Simulation summary

PET-OMAD-S (machine-learned potential) run on In4PAs3 (P-43m), +1.6% uniaxial strain along [111], other dimensions held finished: lowest optical phonon at the zone centre (negative if imaginary) = 53.23 cm⁻¹
PBE run on ordered Sc0.5In0.5N (P-3m1), +2.4% uniaxial strain along [0001], other dimensions held finished: lowest optical phonon at the zone centre (negative if imaginary) = 65.71 cm⁻¹